Relaxed structures from a DFT study of an As vacancy near the interface of Al2O3 on As-terminated In0.5Ga0.5As(001)

They can include metastable forms and reference structures, such as a clean host or a free molecule. Learned potentials proposed many of the starting structures, and made any amorphous part.

A periodic cell (Al58As55Ga24H4In24O81, net moment 1 μB), relaxed in r2SCAN:
246
Lattice="11.849 0 0 0 11.7451 0 -0.5169 -0.4714 31.2563" pbc="T T T"
As 7.921 2.095 0.247
As 4.117 4.756 0.227
As 0.927 0.809 0.251
As 8.097 7.767 0.278
As 10.643 4.881 0.419
H 5.23 5.777 0.409
As 0.659 6.556 0.505
As 3.459 9.388 0.653
As 9.573 9.734 0.662
In 11.806 2.829 1.621
In 5.776 8.763 1.607
Ga 2.628 11.502 1.626
In 5.699 2.98 1.698
Ga 8.493 0.04 1.772
Ga 2.606 5.781 1.927
Ga 8.997 5.976 1.881
In 11.677 8.66 1.903
As 4.078 1.35 3.03
As 10.067 1.426 3.117
As 7.368 4.458 3.123
As 4.153 7.243 3.237
As 1.382 10.169 3.335
As 7.236 10.216 3.263
As 1.383 4.242 3.37
As 10.123 7.332 3.534
Ga 8.678 2.876 4.579
In 5.603 -0.044 4.681
Ga 2.828 2.797 4.67
In 5.703 5.759 4.715
Ga 2.779 8.683 4.749
In 11.556 11.655 4.684
Ga 8.661 8.787 4.817
In 11.717 5.799 4.908
As 1.393 1.368 6.095
As 7.303 1.401 6.074
As 4.143 4.252 6.187
As 10.004 4.282 6.165
As 7.268 7.263 6.193
As 4.056 10.21 6.223
As 10.068 10.197 6.258
As 1.405 7.375 6.373
Ga 8.67 -0.043 7.574
In 5.752 2.799 7.647
In 11.631 2.798 7.585
Ga 2.735 5.716 7.629
Ga 8.676 5.79 7.623
Ga 2.625 -0.082 7.684
In 5.715 8.773 7.661
In -0.088 9.005 7.987
As 4.152 1.299 9.094
As 10.116 1.265 9.066
As 1.409 4.226 9.08
As 7.372 4.257 9.094
As 4.164 7.151 9.064
As 10.075 7.235 9.078
As 7.383 10.177 9.09
In 0.018 11.206 10.04
Ga 2.77 2.729 10.539
Ga 8.759 2.748 10.518
In 11.596 5.657 10.503
In 5.773 -0.157 10.56
In 5.731 5.656 10.593
Ga 8.722 8.669 10.581
Ga 3.03 8.242 10.881
As 1.33 1.144 11.782
As 10.184 10.173 11.919
As 7.38 1.354 12.012
As 10.087 4.15 12.038
As 7.315 7.175 12.008
As 4.213 10.021 12.005
As 4.118 4.172 12.058
As 1.32 7.035 12.087
Ga 2.748 11.538 13.271
Ga 8.824 -0.081 13.415
Ga 8.665 5.65 13.397
In -0.156 2.61 13.474
Ga 2.682 5.542 13.54
In -0.219 8.652 13.492
In 5.806 2.785 13.551
In 5.783 8.565 13.627
As 4.128 1.186 14.752
As 9.973 7.092 14.849
As 1.431 10.194 14.811
As 4.009 7.045 14.936
As 7.462 10.229 14.854
As 10.14 1.271 15.126
As 1.353 4.091 15.095
As 7.326 4.365 15.051
Ga 8.792 8.723 16.305
Ga 2.857 8.803 16.26
In 5.644 11.491 16.321
Ga 2.784 2.437 16.406
Ga 8.713 2.874 16.45
In 11.526 5.703 16.432
In 5.536 5.67 16.583
In -0.083 11.451 16.616
As 0.762 7.893 17.468
As 6.591 7.938 17.502
H 8.416 0.279 17.739
As 4.542 3.472 17.749
As 2.124 0.513 17.798
As 7.315 1.325 17.752
As 4.671 9.57 17.832
As 10.653 9.391 17.917
As 9.979 4.487 18.235
H 1.087 7.589 18.918
Al 3.002 3.951 19.434
O 9.624 -0.253 19.732
O 1.401 4.667 19.745
O 6.876 5.894 19.821
Al -0.171 3.749 19.856
Al 6.919 7.845 19.901
O -0.003 1.962 19.955
Al 8.632 5.706 19.966
Al 1.57 1.053 20.079
Al 7.462 1.744 20.183
O 6.943 9.621 20.174
O 4.537 0.356 20.311
O 8.772 7.483 20.396
Al 10.404 1.049 20.495
O 9.13 2.331 20.517
O 3.818 5.169 20.544
Al 8.344 10.667 20.506
O 2.741 2.494 20.632
Al 5.644 10.832 20.639
O 6.099 2.797 20.703
Al 4.496 1.971 20.752
Al 5.471 5.753 20.871
O 7.145 0.168 20.955
Al 2.127 5.848 21.031
O 5.453 7.521 21.08
O 1.14 -0.11 21.293
O 2.635 7.525 21.406
O 11.143 3.869 21.583
O 8.739 4.96 21.599
O 0.384 6.398 21.593
Al 9.848 8.245 21.655
O -0.305 8.899 21.845
O 9.13 9.87 21.876
Al 9.334 3.324 22.012
Al 4.145 8.324 22.011
O 4.741 10.042 22.018
O 10.497 0.744 22.276
O 6.235 5.136 22.399
Al 1.082 7.859 22.388
Al 0.651 10.409 22.376
O 4.407 2.666 22.489
Al 6.176 3.334 22.458
O 1.986 4.771 22.492
O 7.793 2.559 22.647
Al 0.182 4.995 22.623
Al 2.712 3.21 22.754
Al 7.922 5.903 22.916
O 9.287 7.165 22.985
O 1.935 9.404 23.035
Al 9.731 10.85 23.22
Al 11.41 1.847 23.337
O 1.236 2.432 23.309
Al 4.791 10.983 23.584
O 5.888 0.754 23.743
O 10.1 3.005 23.672
O 4.104 7.726 23.717
O 11.407 10.733 23.824
O 8.471 0.028 24.014
Al 7.472 1.486 24.015
O 3.531 0.522 24.118
O 1.236 7.299 24.086
O 7.089 7.069 24.22
O 6.109 3.16 24.309
O 11.441 5.176 24.311
Al 4.634 1.948 24.436
O 8.309 4.86 24.383
O 6.133 10.016 24.375
O 9.053 9.444 24.525
O 3.221 3.307 24.615
Al 8.808 7.721 24.619
Al 2.581 8.571 24.565
Al 5.396 7.192 24.785
Al 9.955 4.299 24.898
O 3.764 9.974 24.853
O -0.038 1.402 25.016
Al 7.715 10.454 24.967
Al 6.677 4.63 25.11
Al 1.517 2.396 25.214
O 5.116 5.487 25.267
Al 0.818 6.081 25.319
Al -0.138 -0.286 25.406
Al 3.016 -0.291 25.676
O 7.892 1.669 25.809
Al 3.604 4.621 25.811
O 2.478 5.905 25.939
O 1.351 10.747 25.947
O 9.567 6.971 25.958
Al 5.317 9.854 25.997
O 0.972 3.696 26.238
O 2.454 1.31 26.283
O 4.936 1.976 26.261
O 5.329 8.095 26.319
O 2.233 8.441 26.324
O 9.855 3.459 26.448
O 10.311 0.037 26.489
Al 9.522 1.667 26.605
O 7.108 10.263 26.602
Al 6.55 2.33 26.77
O 6.814 4.095 26.759
O 0.296 6.71 26.899
O 4.411 11.118 26.882
Al 10.588 7.546 27.242
O 11.143 9.249 27.269
Al 1.137 9.557 27.351
Al 3.492 2.042 27.541
O 3.508 3.862 27.453
Al 2.142 6.982 27.479
Al 1.093 3.666 27.98
Al 10.619 10.821 28.001
Al 5.204 7.622 28.055
Al 9.685 3.712 28.302
O 3.831 6.529 28.25
Al 7.682 10.023 28.27
O 9.373 1.936 28.374
O 6.892 2.024 28.434
Al 6.749 4.846 28.357
O 6.584 6.582 28.434
O 8.394 8.468 28.382
O 0.456 11.13 28.394
O 1.844 2.139 28.615
O 11.344 4.108 28.689
O 1.675 5.298 28.703
O 1.771 8.446 28.668
O 9.042 11.12 28.729
Al 4.742 11.223 28.651
O 8.457 4.912 28.769
O 10.335 6.759 28.834
O 4.696 9.161 28.786
O 4.445 1.343 28.903
Al 3.611 4.896 28.985
O 6.537 11.177 29.02
Al 8.434 6.865 29.109
Al 7.994 0.812 29.219
O 5.413 4.099 29.225
O 2.965 11.043 29.186
Al 1.543 0.469 29.362
Al -0.098 5.735 29.366
Al 3.053 9.281 29.595
Al 5.663 2.356 29.709
H 9.478 9.476 30.49

A periodic cell (Al58As55Ga24H4In24O81, charge +1), relaxed in r2SCAN:
246
Lattice="11.849 0 0 0 11.7451 0 -0.5169 -0.4714 31.2563" pbc="T T T"
As 0.937 0.816 0.248
As 7.938 2.102 0.243
As 4.132 4.767 0.226
As 8.111 7.771 0.277
As 10.65 4.887 0.417
H 5.238 5.797 0.406
As 0.668 6.556 0.486
As 9.586 9.74 0.65
As 3.476 9.399 0.652
In 11.82 2.837 1.608
In 5.798 8.773 1.581
Ga 2.652 11.52 1.601
Ga 8.518 0.052 1.749
In 5.725 3.005 1.675
Ga 2.616 5.793 1.909
Ga 9.014 5.987 1.882
In 11.687 8.657 1.879
As 4.1 1.373 3.01
As 10.084 1.437 3.115
As 7.386 4.47 3.121
As 4.165 7.256 3.22
As 7.273 10.215 3.24
As 1.393 10.179 3.301
As 1.387 4.263 3.359
As 10.142 7.344 3.534
In 5.669 -0.011 4.614
Ga 2.859 2.841 4.631
Ga 8.699 2.894 4.572
In 5.716 5.776 4.697
Ga 2.749 8.674 4.704
In 11.547 11.62 4.652
Ga 8.681 8.796 4.817
In 11.732 5.817 4.912
As 1.372 1.407 6.043
As 7.319 1.424 6.068
As 4.147 10.167 6.142
As 4.153 4.277 6.177
As 10.029 4.286 6.169
As 7.284 7.27 6.185
As 10.077 10.204 6.27
As 1.406 7.407 6.378
Ga 3.033 0.211 7.299
Ga 8.677 -0.025 7.564
In 11.636 2.811 7.625
In 5.788 2.852 7.628
Ga 2.743 5.743 7.614
Ga 8.702 5.812 7.615
In 5.755 8.757 7.694
In -0.063 9.06 8.019
As 4.186 1.331 9.109
As 10.098 1.278 9.077
As 1.411 4.262 9.073
As 7.382 4.295 9.103
As 4.157 7.167 9.066
As 10.094 7.263 9.079
As 7.405 10.19 9.091
In -0.101 11.207 10.159
Ga 2.726 2.75 10.534
Ga 8.746 2.766 10.524
In 11.587 5.671 10.515
In 5.713 5.667 10.601
Ga 8.706 8.654 10.59
In 5.789 11.56 10.578
Ga 3.012 8.257 10.88
As 1.314 1.149 11.782
As 7.363 1.371 12.01
As 4.106 4.165 12.047
As 10.078 4.16 12.039
As 7.298 7.177 12.016
As 4.198 10.028 12.005
As 10.122 10.143 11.98
As 1.313 7.045 12.089
Ga 2.74 -0.198 13.275
Ga 8.787 -0.062 13.442
Ga 8.654 5.652 13.405
In -0.168 2.622 13.484
Ga 2.673 5.543 13.537
In -0.224 8.642 13.523
In 5.792 2.792 13.564
In 5.772 8.574 13.638
As 4.115 1.191 14.753
As 1.421 10.204 14.809
As 3.998 7.047 14.926
As 9.957 7.091 14.859
As 7.437 10.239 14.869
As 10.127 1.28 15.128
As 1.343 4.1 15.092
As 7.316 4.371 15.053
In 5.621 -0.244 16.342
Ga 8.775 8.727 16.31
Ga 2.846 8.806 16.254
Ga 2.773 2.446 16.405
In 11.516 5.705 16.442
Ga 8.701 2.882 16.464
In 5.52 5.677 16.583
In -0.095 11.457 16.621
As 0.753 7.898 17.462
As 6.579 7.939 17.499
H 8.404 0.278 17.736
As 4.538 3.479 17.733
As 2.119 0.513 17.786
As 7.306 1.325 17.76
As 4.652 9.563 17.828
As 10.642 9.395 17.914
As 9.978 4.479 18.233
H 1.085 7.604 18.912
Al 3.005 3.949 19.43
O 9.627 -0.255 19.723
O 1.403 4.664 19.74
O 6.873 5.896 19.814
O 0.001 1.957 19.948
Al -0.165 3.743 19.855
Al 6.918 7.847 19.9
Al 8.628 5.707 19.963
Al 1.574 1.05 20.072
Al 7.462 1.744 20.195
O 6.942 9.624 20.165
O 4.546 0.349 20.303
O 8.772 7.483 20.39
Al 10.407 1.046 20.49
O 9.134 2.329 20.51
O 3.82 5.166 20.54
Al 8.349 10.665 20.502
O 2.748 2.485 20.607
O 6.09 2.793 20.701
Al 5.654 10.833 20.654
Al 4.492 1.959 20.76
Al 5.471 5.753 20.868
O 7.153 0.166 20.964
Al 2.129 5.846 21.029
O 5.454 7.523 21.077
O 1.148 -0.115 21.285
O 2.637 7.521 21.406
O 11.146 3.866 21.58
O 8.74 4.959 21.592
O 0.385 6.395 21.589
Al 9.853 8.241 21.651
O -0.301 8.896 21.842
O 9.133 9.867 21.87
Al 9.335 3.323 22.006
Al 4.145 8.322 22.011
O 4.745 10.04 22.022
O 10.502 0.741 22.27
O 6.236 5.135 22.395
Al 1.084 7.854 22.39
Al 0.657 10.405 22.371
O 4.402 2.661 22.491
Al 6.173 3.334 22.455
O 1.986 4.768 22.489
O 7.791 2.556 22.634
Al 0.183 4.994 22.62
Al 2.714 3.215 22.774
Al 7.924 5.902 22.911
O 9.292 7.162 22.98
O 1.938 9.398 23.036
Al 9.736 10.845 23.215
Al 11.411 1.844 23.334
O 1.24 2.426 23.314
Al 4.793 10.979 23.587
O 5.892 0.751 23.739
O 10.098 3.001 23.666
O 4.107 7.724 23.717
O 11.413 10.734 23.819
O 8.476 0.025 24.008
Al 7.477 1.481 24.005
O 3.535 0.519 24.121
O 1.237 7.291 24.09
O 7.094 7.069 24.216
O 6.111 3.158 24.306
O 11.444 5.17 24.31
Al 4.639 1.943 24.435
O 8.312 4.858 24.376
O 6.136 10.014 24.377
O 9.059 9.442 24.522
O 3.226 3.308 24.619
Al 8.813 7.719 24.614
Al 2.584 8.566 24.564
Al 5.402 7.194 24.783
Al 9.956 4.296 24.89
O 3.766 9.971 24.856
O -0.045 1.405 25.02
Al 7.72 10.453 24.964
Al 6.681 4.63 25.104
Al 1.514 2.394 25.217
O 5.123 5.488 25.266
Al 0.823 6.068 25.323
Al -0.136 -0.287 25.401
Al 3.018 -0.293 25.675
O 7.901 1.668 25.801
Al 3.613 4.623 25.81
O 2.486 5.906 25.942
O 1.352 10.749 25.95
O 9.572 6.971 25.955
Al 5.322 9.854 25.997
O 0.977 3.701 26.238
O 2.456 1.31 26.283
O 4.943 1.972 26.26
O 5.336 8.095 26.319
O 2.233 8.441 26.324
O 9.862 3.459 26.44
O 10.314 0.03 26.485
Al 9.533 1.665 26.592
O 7.113 10.267 26.602
Al 6.56 2.329 26.759
O 6.82 4.094 26.753
O 0.302 6.697 26.911
O 4.414 11.117 26.884
Al 10.595 7.545 27.235
O 11.149 9.245 27.269
Al 1.14 9.556 27.35
Al 3.501 2.041 27.534
O 3.519 3.86 27.451
Al 2.155 6.985 27.474
Al 1.1 3.662 27.979
Al 10.622 10.818 27.996
Al 5.215 7.622 28.053
Al 9.692 3.712 28.288
O 3.841 6.531 28.252
Al 7.684 10.028 28.269
O 9.381 1.935 28.365
O 6.901 2.027 28.426
Al 6.757 4.842 28.352
O 6.593 6.578 28.436
O 8.389 8.473 28.391
O 0.458 11.126 28.399
O 1.85 2.138 28.615
Al 4.749 11.225 28.649
O 11.349 4.112 28.685
O 1.688 5.292 28.705
O 1.778 8.444 28.669
O 9.049 11.119 28.731
O 8.465 4.909 28.767
O 10.336 6.764 28.83
O 4.707 9.161 28.788
O 4.45 1.344 28.903
Al 3.619 4.896 28.976
O 6.544 11.185 29.022
Al 8.437 6.862 29.095
Al 8.006 0.816 29.204
O 5.42 4.099 29.226
O 2.971 11.044 29.187
Al -0.084 5.746 29.333
Al 1.55 0.469 29.351
Al 3.062 9.281 29.587
Al 5.671 2.356 29.695
H 9.483 9.472 30.475

A periodic cell (Al58As55Ga24H4In24O81, charge +3), relaxed in r2SCAN:
246
Lattice="11.849 0 0 0 11.7451 0 -0.5169 -0.4714 31.2563" pbc="T T T"
As 7.942 2.099 0.206
As 4.115 4.768 0.19
As 0.606 6.579 0.215
As 8.322 7.835 0.207
As 0.952 0.775 0.311
As 10.635 4.878 0.318
H 5.188 5.831 0.372
As 9.735 9.846 0.617
As 3.772 9.508 0.984
In 6.264 8.989 1.381
In -0.009 2.897 1.58
In 5.718 3.05 1.59
Ga 8.588 0.141 1.735
Ga 2.448 5.825 1.679
In 11.759 8.618 1.793
Ga 9.105 5.99 1.86
Ga 2.585 11.673 1.868
As 3.835 7.624 2.757
As 4.148 1.483 3.048
As 7.374 4.558 3.004
As 10.072 1.585 3.09
As 1.38 4.373 3.298
As 1.255 10.255 3.333
As 7.392 10.34 3.281
As 10.18 7.407 3.488
In 5.815 6.005 4.532
In 5.688 0.053 4.628
Ga 2.871 2.993 4.59
Ga 8.67 3.015 4.568
In 11.486 0.058 4.676
Ga 2.643 8.809 4.694
Ga 8.785 8.892 4.817
In 11.735 5.888 4.905
As 1.395 1.549 5.993
As 7.318 1.526 6.043
As 4.175 4.532 6.016
As 10.02 4.375 6.148
As 7.299 7.428 6.135
As 4.127 10.241 6.101
As 10.112 10.312 6.287
As 1.384 7.497 6.363
Ga 3.053 0.334 7.245
In 5.783 3.035 7.536
Ga 8.666 0.063 7.565
In 11.637 2.903 7.619
Ga 2.752 5.867 7.59
Ga 8.696 5.899 7.6
In 5.735 8.859 7.691
In -0.027 9.187 8.065
As 4.207 1.48 9.03
As 1.424 4.365 9.031
As 10.094 7.362 9.036
As 10.097 1.367 9.055
As 7.375 4.395 9.075
As 4.162 7.255 9.053
As 7.396 10.282 9.071
In -0.117 11.323 10.204
In 5.78 -0.067 10.543
Ga 2.729 2.845 10.507
Ga 8.739 2.848 10.511
In 11.581 5.761 10.489
In 5.708 5.749 10.603
Ga 8.703 8.727 10.576
Ga 3 8.351 10.867
As 1.331 1.242 11.767
As 7.362 1.45 11.993
As 4.107 4.234 12.032
As 10.079 4.242 12.009
As 7.303 7.251 12.002
As 4.2 10.122 11.965
As 10.113 10.2 11.977
As 1.31 7.122 12.066
Ga 2.743 -0.129 13.265
Ga 8.774 0 13.44
Ga 8.65 5.717 13.403
In -0.177 2.7 13.475
Ga 2.665 5.608 13.523
In 11.62 8.695 13.532
In 5.787 2.853 13.566
In 5.766 8.65 13.618
As 4.114 1.246 14.748
As 1.428 10.263 14.792
As 4.001 7.109 14.899
As 9.957 7.137 14.865
As 7.43 10.292 14.863
As 7.316 4.423 15.047
As 10.126 1.335 15.106
As 1.341 4.163 15.079
Ga 2.844 8.853 16.245
In 5.609 -0.201 16.345
Ga 8.766 8.773 16.313
Ga 2.766 2.503 16.398
Ga 8.7 2.923 16.462
In 11.51 5.742 16.459
In -0.097 -0.241 16.606
In 5.504 5.721 16.572
As 0.757 7.942 17.448
As 6.578 7.963 17.505
H 8.405 0.304 17.708
As 7.307 1.352 17.746
As 4.526 3.522 17.728
As 2.117 0.561 17.774
As 4.657 9.593 17.827
As 10.646 9.442 17.903
As 9.986 4.471 18.238
H 1.104 7.667 18.897
Al 2.992 3.928 19.45
O 9.584 -0.29 19.725
O 1.387 4.631 19.78
O 6.85 5.865 19.828
Al -0.177 3.705 19.882
Al 6.894 7.804 19.915
O -0.014 1.915 19.97
Al 8.609 5.67 19.965
Al 1.566 1.015 20.084
Al 7.446 1.709 20.187
O 6.91 9.575 20.195
O 4.495 0.298 20.319
O 8.76 7.444 20.382
Al 10.385 1.001 20.486
O 9.12 2.289 20.518
Al 8.312 10.624 20.51
O 2.74 2.461 20.647
O 3.801 5.121 20.582
O 6.068 2.75 20.71
Al 5.611 10.782 20.651
Al 4.479 1.905 20.782
O 7.112 0.13 20.948
Al 5.452 5.709 20.891
Al 2.106 5.796 21.08
O 5.428 7.475 21.109
O 1.153 -0.168 21.286
O 2.603 7.468 21.462
O 11.136 3.816 21.613
O 8.719 4.907 21.591
Al 9.836 8.195 21.645
O 0.362 6.334 21.67
O -0.313 8.845 21.851
O 9.116 9.82 21.869
Al 9.324 3.278 22.013
Al 4.115 8.268 22.045
O 4.712 9.986 22.036
O 10.492 0.678 22.268
O 6.22 5.081 22.421
Al 0.659 10.35 22.366
O 4.398 2.584 22.519
Al 6.16 3.279 22.466
O 1.983 4.716 22.54
Al 1.047 7.8 22.451
O 7.778 2.508 22.643
Al 0.18 4.921 22.682
Al 2.702 3.146 22.753
Al 7.908 5.841 22.915
O 9.256 7.111 22.968
O 1.922 9.346 23.076
Al 9.743 10.808 23.191
Al 11.406 1.785 23.327
O 1.233 2.364 23.311
Al 4.775 10.914 23.595
O 5.888 0.676 23.748
O 10.09 2.938 23.68
O 4.072 7.671 23.763
O 11.407 10.665 23.818
O 8.468 -0.044 23.993
Al 7.477 1.414 23.994
O 3.523 0.436 24.152
O 1.153 7.295 24.192
O 6.094 3.093 24.329
O 7.077 6.994 24.265
Al 4.629 1.867 24.431
O 8.296 4.8 24.386
O 11.438 5.105 24.381
O 6.108 9.932 24.388
O 9.049 9.379 24.54
O 3.211 3.217 24.634
Al 8.81 7.658 24.604
Al 2.551 8.519 24.612
Al 5.38 7.144 24.812
Al 9.934 4.23 24.901
O 3.755 9.902 24.904
Al 7.702 10.387 24.935
O -0.036 1.319 25.004
Al 6.647 4.589 25.095
Al 1.523 2.301 25.219
O 5.076 5.437 25.285
Al -0.124 -0.369 25.393
Al 0.724 6.078 25.426
Al 3.003 -0.379 25.709
O 7.929 1.606 25.783
Al 3.559 4.553 25.8
O 9.652 6.927 25.909
O 2.405 5.821 25.982
Al 5.31 9.798 26.016
O 1.342 10.642 25.985
O 2.446 1.211 26.317
O 4.956 1.821 26.259
O 0.986 3.553 26.294
O 5.336 8.044 26.37
O 2.229 8.345 26.401
O 10.371 -0.009 26.527
O 9.85 3.402 26.455
Al 9.554 1.611 26.585
O 7.107 10.242 26.591
Al 6.569 2.255 26.711
O 6.793 4.027 26.744
O 4.348 10.958 26.999
O 0.253 6.61 27.145
Al 10.354 7.652 27.321
O 11.176 9.224 27.347
O 3.572 3.75 27.426
Al 1.162 9.466 27.417
Al 3.54 1.933 27.521
Al 2.209 6.886 27.518
Al 1.114 3.517 28.019
Al 10.707 10.824 28.04
Al 5.22 7.539 28.083
O 8.538 8.37 28.172
Al 7.76 9.946 28.207
Al 9.7 3.647 28.295
Al 6.75 4.765 28.338
O 3.877 6.424 28.257
O 6.908 1.898 28.375
O 9.402 1.862 28.376
O 6.62 6.521 28.462
O 0.56 11.048 28.481
O 1.909 2.032 28.684
O 11.361 4.068 28.65
O 1.759 5.159 28.675
O 9.093 11.041 28.736
Al 4.775 11.097 28.74
O 8.447 4.824 28.761
O 10.245 6.695 28.827
O 1.824 8.346 28.772
O 4.462 1.22 28.919
Al 3.633 4.774 28.943
Al -0.04 5.796 28.934
Al 8.426 6.777 29.042
O 4.721 9.002 28.959
O 6.589 11.027 29.053
Al 8.038 0.739 29.18
O 5.439 3.998 29.227
Al 1.643 0.381 29.454
O 3.061 10.897 29.488
Al 5.701 2.252 29.645
Al 3.093 9.111 29.729
H 9.619 9.58 30.441

A periodic cell (Al58As55Ga24H4In24O81, charge +3), relaxed in HSE06:
246
Lattice="11.849 0 0 0 11.7451 0 -0.5169 -0.4714 31.2563" pbc="T T T"
As 0.929 0.761 0.222
As 7.966 2.097 0.241
As 4.168 4.76 0.205
As 8.116 7.753 0.27
As 10.64 4.854 0.363
H 5.263 5.797 0.404
As 0.646 6.517 0.374
As 3.468 9.369 0.647
As 9.583 9.712 0.629
In 11.805 2.796 1.517
In 5.81 8.741 1.494
In 5.735 2.99 1.625
Ga 2.685 11.522 1.556
Ga 8.519 0.032 1.698
Ga 2.599 5.793 1.811
Ga 9.021 5.95 1.848
In 11.703 8.607 1.777
As 4.13 1.359 2.982
As 10.084 1.421 3.073
As 7.385 4.436 3.099
As 4.184 7.226 3.144
As 1.408 4.198 3.238
As 1.384 10.15 3.214
As 7.239 10.201 3.17
As 10.159 7.335 3.482
Ga 8.693 2.856 4.535
In 5.678 -0.035 4.58
Ga 2.874 2.827 4.572
In 5.71 5.75 4.643
Ga 2.789 8.688 4.573
In 11.592 11.623 4.554
In 11.717 5.681 4.736
Ga 8.619 8.773 4.696
As 1.379 1.393 6
As 7.323 1.386 6.062
As 4.175 4.242 6.144
As 10.024 4.262 6.132
As 7.273 7.251 6.137
As 4.142 10.15 6.102
As 10.01 10.254 6.135
As 1.503 7.227 6.163
Ga 3.073 0.232 7.245
In 11.346 8.382 7.293
Ga 8.628 -0.075 7.587
In 5.774 2.806 7.608
In 11.681 2.831 7.559
Ga 2.784 5.681 7.606
Ga 8.638 5.747 7.57
In 5.742 8.733 7.637
As 10.032 1.388 9.003
As 4.146 7.179 9.045
As 4.163 1.323 9.117
As 1.399 4.268 9.062
As 7.308 4.303 9.091
As 10.006 7.167 9.13
As 7.34 10.186 9.082
Ga 2.771 2.836 10.524
Ga 8.688 2.843 10.532
In 5.781 -0.151 10.603
In 5.707 5.718 10.607
In 11.619 5.657 10.55
Ga 8.644 8.698 10.566
In 11.331 0.148 10.839
Ga 3.073 8.236 10.928
As 1.424 1.37 11.997
As 7.358 1.397 12.023
As 7.294 7.215 12.032
As 4.205 10.057 12.024
As 4.132 4.211 12.071
As 10.071 4.19 12.058
As 1.316 7.07 12.096
As 10.041 10.083 12.093
Ga 2.78 -0.194 13.367
Ga 8.651 5.687 13.435
Ga 8.728 -0.019 13.539
In -0.185 2.778 13.645
In 5.804 2.823 13.597
Ga 2.683 5.582 13.567
In -0.181 8.634 13.596
In 5.774 8.615 13.676
As 4.14 1.232 14.799
As 4.001 7.097 14.942
As 9.959 7.118 14.894
As 1.407 10.241 14.852
As 7.392 10.274 14.938
As 7.31 4.408 15.075
As 10.109 1.329 15.17
As 1.363 4.21 15.185
Ga 2.844 8.845 16.292
Ga 8.766 8.759 16.343
In 5.605 -0.184 16.435
Ga 2.776 2.49 16.443
Ga 8.687 2.933 16.528
In 11.506 5.774 16.529
In 5.503 5.71 16.602
In -0.11 -0.234 16.656
As 0.741 7.968 17.495
As 6.568 7.961 17.513
As 4.565 3.509 17.735
H 8.417 0.318 17.758
As 2.13 0.52 17.776
As 7.311 1.357 17.812
As 10.634 9.453 17.924
As 4.657 9.575 17.851
As 9.989 4.485 18.26
H 1.073 7.692 18.944
Al 3.023 3.944 19.453
O 9.619 -0.242 19.732
O 1.419 4.655 19.756
O 6.873 5.91 19.825
O 0.011 1.948 19.949
Al -0.143 3.732 19.888
Al 6.916 7.852 19.923
Al 8.624 5.717 19.984
Al 1.58 1.035 20.078
O 6.945 9.63 20.176
O 4.559 0.329 20.306
Al 7.469 1.749 20.267
O 8.777 7.49 20.391
Al 10.414 1.046 20.505
O 9.15 2.338 20.517
Al 8.353 10.671 20.517
O 2.77 2.459 20.573
O 3.829 5.161 20.556
O 6.07 2.783 20.716
Al 5.666 10.829 20.693
Al 4.49 1.927 20.795
Al 5.474 5.758 20.884
O 7.158 0.16 20.996
Al 2.138 5.834 21.054
O 5.452 7.525 21.092
O 1.144 -0.142 21.271
O 2.636 7.509 21.425
O 11.162 3.856 21.604
O 8.746 4.956 21.599
O 0.397 6.373 21.614
Al 9.849 8.241 21.663
O -0.302 8.873 21.854
O 9.147 9.869 21.873
Al 9.345 3.323 22.016
Al 4.137 8.318 22.029
O 4.743 10.033 22.041
O 10.514 0.746 22.278
O 6.242 5.128 22.402
Al 1.081 7.833 22.416
Al 0.654 10.387 22.368
O 4.393 2.646 22.508
Al 6.167 3.33 22.464
O 2.001 4.76 22.512
O 7.786 2.542 22.614
Al 0.2 4.98 22.653
Al 2.729 3.223 22.832
Al 7.926 5.89 22.922
O 9.271 7.162 22.978
O 1.929 9.379 23.046
Al 9.738 10.836 23.228
Al 11.418 1.847 23.34
O 1.25 2.427 23.331
Al 4.792 10.969 23.605
O 5.898 0.742 23.746
O 10.096 2.995 23.672
O 4.102 7.718 23.732
O 11.416 10.73 23.819
O 8.476 0.019 24.009
Al 7.482 1.477 24.002
O 3.547 0.507 24.136
O 1.223 7.277 24.124
O 7.092 7.042 24.241
O 6.122 3.149 24.308
O -0.395 5.154 24.342
Al 4.651 1.925 24.449
O 8.317 4.848 24.379
O 6.13 10.003 24.386
O 9.046 9.439 24.518
O 3.24 3.299 24.64
Al 8.807 7.717 24.611
Al 2.577 8.556 24.572
Al 5.398 7.188 24.793
Al 9.957 4.285 24.895
O 3.762 9.958 24.87
O -0.035 1.401 25.022
Al 7.712 10.453 24.96
Al 6.678 4.637 25.095
Al 1.521 2.38 25.231
O 5.113 5.482 25.266
Al -0.124 -0.291 25.397
Al 0.815 6.061 25.372
Al 3.024 -0.304 25.684
O 7.917 1.668 25.794
Al 3.61 4.619 25.822
O 9.603 6.985 25.935
O 2.483 5.904 25.971
Al 5.323 9.846 26.004
O 1.357 10.742 25.954
O 2.467 1.298 26.292
O 4.96 1.954 26.264
O 1.009 3.692 26.251
O 5.339 8.089 26.329
O 2.209 8.425 26.326
O 9.87 3.452 26.444
O 10.334 0.036 26.489
Al 9.544 1.665 26.59
O 7.112 10.27 26.599
Al 6.576 2.334 26.741
O 6.821 4.097 26.743
O 4.414 11.102 26.893
O 0.296 6.654 27.016
Al 10.572 7.571 27.237
O 11.158 9.249 27.272
Al 1.143 9.551 27.353
Al 3.525 2.028 27.528
O 3.548 3.844 27.452
Al 2.2 6.992 27.483
Al 1.131 3.64 27.988
Al 10.64 10.826 27.991
Al 5.239 7.62 28.06
Al 9.71 3.711 28.289
Al 6.772 4.831 28.342
O 3.866 6.53 28.263
Al 7.694 10.033 28.257
O 9.399 1.932 28.366
O 6.923 2.03 28.411
O 6.608 6.567 28.439
O 8.381 8.474 28.383
O 0.479 11.11 28.4
O 1.874 2.121 28.625
Al 4.77 11.223 28.649
O 11.371 4.129 28.652
O 1.74 5.261 28.704
O 1.804 8.441 28.669
O 9.065 11.115 28.725
O 8.475 4.904 28.756
O 10.306 6.781 28.817
O 4.733 9.155 28.803
O 4.47 1.336 28.902
Al 3.641 4.885 28.961
O 6.564 11.191 29.022
Al -0.042 5.803 29.149
Al 8.43 6.857 29.07
Al 8.024 0.815 29.181
O 5.444 4.092 29.228
O 3.001 11.039 29.21
Al 1.574 0.454 29.34
Al 3.086 9.277 29.583
Al 5.693 2.349 29.667
H 9.439 9.456 30.447
